DFT results

Compound	Symmetry	Case	Theory	Remark	Result
intermetallic AgCu2Au	#156	(10-10)-plane biaxial strain: -2.4%	DFT-PBEsol	doubtful	energy relative to the unstrained cell 11.12 meV/atom; mean in-plane stress, positive in tension -4.936 GPa
intermetallic AgCuAl	#12	biaxially strained by +3% in the (001) plane, cell otherwise fixed	DFT-r2SCAN	doubtful	energy relative to the unstrained cell 19.90 meV/atom
GeSi2O6	#21	(100)-plane biaxial strain: +1.2%	DFT-PBEsol	-	energy relative to the unstrained cell 2.182 meV/atom; mean in-plane stress, positive in tension 1.993 GPa
MoSeTe	#187	(0001)-plane biaxial strain: -3%	rev-vdW-DF2	doubtful	energy relative to the unstrained cell 25.37 meV/atom
Ga2TeSe	-	nanosheet, biaxial in-plane strain ε = +1%	revPBE	-	energy relative to the unstrained cell 2.154 meV/atom; mean in-plane stress, positive in tension 0.741 N/m
intermetallic Pd2Au3Ag	#12	(001)-plane biaxial strain: +1%	EAM (force field)	-	energy relative to the unstrained cell 2.115 meV/atom; mean in-plane stress, positive in tension 2.041 GPa
Sr2CoMnO5	P4/mmm	+2.4% uniaxial strain along [001]	MACE-MPA-0 (machine-learned potential)	-	energy relative to the unstrained cell 3.871 meV/atom; uniaxial stress, positive in tension 3.874 GPa
cubic CsPbCl3	Pm-3m	-0.8% biaxial strain in the (001) plane	DFT-PBE	-	energy relative to the unstrained cell 1.015 meV/atom; mean in-plane stress, positive in tension -0.466 GPa
calcium zinc oxide CaZnO2	#156	(0001)-plane biaxial strain: +2%	PET-OMat-S (machine-learned potential)	-	energy relative to the unstrained cell 7.709 meV/atom; mean in-plane stress, positive in tension 4.969 GPa
HfSSe	-	sheet, +2% biaxial strain in its plane	DFT-PBEsol	-	energy relative to the unstrained cell 8.283 meV/atom; mean in-plane stress, positive in tension 1.718 N/m
intermetallic MgSc4CdAl2	#166	(10-10)-plane biaxial strain: -3%	PET-OMat-S (machine-learned potential)	-	energy relative to the unstrained cell 17.48 meV/atom; mean in-plane stress, positive in tension -4.534 GPa
tetragonal BaTiO3	#99	(100)-plane biaxial strain: -1%	DFT-r2SCAN	-	energy relative to the unstrained cell 1.909 meV/atom; mean in-plane stress, positive in tension -2.474 GPa
AlGa2SbAs2	#156	(10-10)-plane biaxial strain: +1%	DFT-PBEsol	-	energy relative to the unstrained cell 1.674 meV/atom; mean in-plane stress, positive in tension 1.202 GPa
Zn2SeS	#156	+1% axial strain in the [11-20] direction	DFT-PBEsol	-	energy relative to the unstrained cell 0.539 meV/atom; uniaxial stress, positive in tension 0.831 GPa
indium gallium aluminum oxide In2GaAlO6	#187	biaxially strained by +3% in the (11-20) plane, cell otherwise fixed	SevenNet-l3i5+D3(BJ) (machine-learned potential)	-	energy relative to the unstrained cell 23.91 meV/atom; mean in-plane stress, positive in tension 10.52 GPa
Ga2Al3As4Sb	#160	biaxially strained by +3.6% in the (10-10) plane, cell otherwise fixed	DFT-PBE	-	energy relative to the unstrained cell 26.32 meV/atom; mean in-plane stress, positive in tension 4.415 GPa
cobalt nickel silicide Co2Ni3Si10	#139	biaxially strained by -4.5% in the (001) plane, cell otherwise fixed	GFN1-xTB (tight binding)	-	energy relative to the unstrained cell 55.24 meV/atom; mean in-plane stress, positive in tension -15.41 GPa
zinc-blende CuCl	#216	+1.5% axial strain in the [110] direction	DFT-PBE	-	energy relative to the unstrained cell 0.382 meV/atom; uniaxial stress, positive in tension 0.496 GPa
gallium aluminum arsenide Ga2AlAs3	#156	(10-10)-plane biaxial strain: -0.8%	GFN1-xTB (tight binding)	-	energy relative to the unstrained cell 1.024 meV/atom; mean in-plane stress, positive in tension -0.902 GPa
hafnium zirconium nitride Hf3Zr3N4	#12	+1.5% axial strain in the [001] direction	PET-OMAD-S (machine-learned potential)	-	energy relative to the unstrained cell 2.763 meV/atom; uniaxial stress, positive in tension 4.197 GPa
2H-WSe2	-	(0001)-plane biaxial strain: -1.2%	PBE+D3(BJ)	-	energy relative to the unstrained cell 4.281 meV/atom; mean in-plane stress, positive in tension -2.938 GPa
aluminum oxide Al2O3	#148	(0001)-plane biaxial strain: -3%	SevenNet-0 (machine-learned potential)	-	energy relative to the unstrained cell 28.81 meV/atom; mean in-plane stress, positive in tension -17.55 GPa
beta-Si3N4	#176	[0001]–[11-20] shear strain: +6.75%	RPBE	-	energy relative to the unstrained cell 15.07 meV/atom; shear stress 6.596 GPa
CdZnTe2	P-4m2	-0.5% uniaxial strain along [100]	bond-order (force field)	-	energy relative to the unstrained cell 0.129 meV/atom; uniaxial stress, positive in tension -0.293 GPa